A randomly mixed alloy of Mo$_{0.5}$Nb$_{1.5}$O$_5$ (C2/c, no. 15) was studied in r2SCAN, where its mean sizes of spin moments in atomic spheres (Mo) equals 0.41 μB.
Within r2SCAN+rVV10, an electron trapped by its own lattice distortion in tetragonal Ag2MgSiTe4 (I-42m) (remark: no self-trapped carrier was found) is found to have a trapping energy of 0.00 eV.